DFT results

TASK predicts that near-interfacial V_O in an amorphous Al2O3/In3GaZn2O8 bilayer, both layers amorphous (a-In3GaZn2O8 side, 2.3 Å from interface 1, local coordination 2 Ga + 1 Zn) (remark: one site in one model; includes a wider rearrangement of the stack; not converged with the cell's size; a lower structure may be missing; the same calculation in HSE06 missed its lab check) has a Hubbard U of the defect level, U_eff, with q = +1 as the middle charge state of -1.62 eV.
HSE06-D3//r2SCAN+rVV10 gives AlMe3 adsorbed on bare tetragonal SrTiO3(001), TiO2-ended (coverage 0.83 per nm², reacted: split into AlCH3 (on O and Sr) and 2 × CH3 (on Ti), 2 Al-C bonds opened) (remark: not checked against measurements; the real surface's reconstruction is left out; counts from the monomer, though the vapour can be largely dimers; other products may be lower) a reactive adsorption energy from the gas (negative if exothermic) of -3.61 eV.
ωB97M-V//ωB97X-D3(BJ) gives the gas-phase dissociation SiH2(OMe)2⁺ → SiH2(OMe) + OCH3⁺ (rearranged) (remark: not checked against measurements) a ΔE_diss(0 K) of 2.30 eV.
PBE0-D3(BJ)//ωB97X-D3(BJ) predicts that the EI fragmentation pathway ScBr + e⁻ → Sc⁺ + Br + 2e⁻ (gas phase) (remark: not checked against measurements; includes a large, rough spin-orbit shift; a ground state's spin is unsure) has a reaction threshold energy from thermochemistry at 0 K of 10.42 eV.
HSE06//r2SCAN+rVV10 gives the reaction O(surface) + 2 HF(g) → 2 F(surface) + H2O(g) on (0001)-oriented fluorinated wurtzite ZnO with 5.6 × 10¹⁴ bridging F/cm², after replacement of 0.9 × 10¹⁴ O/cm² with 2 F per O atom (A = 1.08 nm² per surface cell) (remark: not checked against measurements; a rebuilt layer, which a real surface needn't reach; the polar slab has an unscreened field) a mean energy change of the reaction on going from zero to this coverage of -1.70 eV.
ωB97M-V//ωB97X-D3(BJ) predicts that the gas-phase dissociative electron attachment e⁻ + GeH3(SMe) → GeH2(SMe)⁻ + H (remark: not checked against measurements) has a reaction threshold energy from thermochemistry at 0 K of 1.39 eV.
PBEsol predicts that Co5 cluster adsorbed on monolayer WS2 (most stable configuration found, no reaction with the surface) (remark: the same calculation in r2SCAN+rVV10 missed its lab check; rests on an intact structure that is metastable against reacting with the surface) has a fragmentation energy into adsorbed clusters of 3 and 2 atoms of 0.70 eV.
LAK on r2SCAN geometries gives an O atom (bonded to 3 In and 1 Ga; 3.16 Å from the defect) at interstitial H (charge -1; as a hydroxyl; nearest metals Ga at 2.4 Å, Zn at 2.7 Å, In at 2.7 Å, Ga at 2.9 Å and Ga at 3.0 Å) in InGaZnO4 with an amorphous structure (remark: such values missed their lab check; a learned potential made the glass; metals trap two of the electrons, and in HSE06 such forms are almost never as stable as charge +1; includes a lasting rearrangement of the glass) an electric quadrupole coupling constant C_Q of the O-17 nucleus of 1.59 MHz.
rev-vdW-DF2//r2SCAN+rVV10 gives the reaction SiMe2(tBu)(NMe2) → SiMe2(tBu)* + NMe2* (SiMe2(tBu)(NMe2) = (tert-butyl)(dimethylamino)dimethylsilane) on pristine (100) surface of TiN (slab cell with a surface area of 1.16 nm²) (remark: not checked against measurements) an energy change of reaction from isolated reactants to adsorbed products of -0.23 eV.
scalar-relativistic r2SCAN gives a two-atom system of uncharged B and Ni in free space (lowest-energy state found, ratio of the interatomic potential to the unscreened nuclear repulsion) (remark: not checked against measurements) an interatomic screening function at 1.4 Å separation of -0.00172.
HSE06 on r2SCAN+rVV10 geometries predicts that TiO2:Sc (rutile, 2 Sc_Ti + 1 V_O in 8 f.u.) (0% biaxially strained (001) film, most stable arrangement identified, orthorhombic Imm2) (remark: not checked against measurements) has a calculated bandgap energy of 3.93 eV.
LAK on r2SCAN geometries gives an O atom (bonded to 1 In and 2 Zn; 2.77 Å from the defect) at an O vacancy holding one H (charge -1; as H on metal; the missing O was bonded to 3 In; nearest metals In at 2.1 Å, In at 2.1 Å, In at 2.3 Å, In at 3.5 Å and Zn at 3.5 Å) in amorphous InZnO_x (In/Zn = 1/5) (remark: such values missed their lab check; a learned potential made the glass; it may ionize in a larger cell; metals trap two of the electrons, and in HSE06 such forms are almost never as stable as charge +1) an electric quadrupole coupling constant C_Q of the O-17 nucleus of 3.97 MHz.
scalar-relativistic MP2 gives a two-atom system of uncharged Cu and Lu in free space (energies in the center-of-mass system, collision at zero impact parameter, lowest state found) (remark: not checked against measurements) a r_min(E = 1 eV) of 1.830 Å, a r_min(E = 3 eV) of 1.726 Å and a r_min(E = 10 eV) of 1.527 Å.
r²SCAN gives interstitial Mg in amorphous MgSiO3 (in the 0 charge state, mean over the most stable site of each cell) (remark: not checked against measurements; a learned potential made the glass) a solution energy with bulk magnesium as the reference state of -0.39 eV and an incorporation energy relative to an isolated Mg atom of -2.10 eV.
HSE06+rVV10 on r2SCAN+rVV10 geometries predicts that Hf/1H-MoS2 free-standing monolayer with two adjacent top-face S monovacancies (one Hf atom) (remark: not checked against measurements; leaving the opening costs more) has an energy barrier for passing through the monolayer from its lowest-energy site of 4.08 eV.
LAK on r2SCAN geometries gives 3C-SiC (space group F-43m) doped with 3.0×10²¹ cm⁻³ Te occupying 6.25% of the Si sites (neutral dopants arranged periodically, fixed undoped r2SCAN cell, without spin-orbit interaction) (remark: the same calculation in HSE06 missed its lab check) a calculated energy gap change due to doping, between the band edges of host character of -0.284 eV.